DFT results

| crystal | system | method | remark | result |
|---|---|---|---|---|
| interstitial H near the interface of amorphous Al2O3 on amorphous In3GaZn2O8 | 2.5 Å into the amorphous In3GaZn2O8 from interface 1, bonded to 1 O at charge +1, bonded to 1 O at charge -1 | hybrid DFT (HSE06) | one site in one model; one charge is only metastable; the glass itself may hold the carrier; the H stays a proton, with its electrons on the stack's own atoms; this method missed its lab check | E(+1/-1) − EV, with EV of amorphous In3GaZn2O8 2.95 eV; (+1/-1) charge transition level below the CBM of amorphous In3GaZn2O8 -0.69 eV; E(+1/-1) − EV, with EV of amorphous Al2O3 2.79 eV; (+1/-1) charge transition level below the CBM of amorphous Al2O3 2.64 eV |
| an O vacancy with 2 N in place of 2 O beside it near the interface of amorphous HfO2 on amorphous In3GaZn2O8 | 0.1 Å into the amorphous HfO2 from interface 1 | TASK | one site in one model; one charge is only metastable; the glass itself may hold the carrier; the defect moves or rebonds away from this site; a nearby site is lower; a lower state of another sort isn't counted; includes a wider rearrangement of the stack; the same calculation in HSE06 missed its lab check | E(+3/+2) − EV, with EV of amorphous In3GaZn2O8 2.20 eV |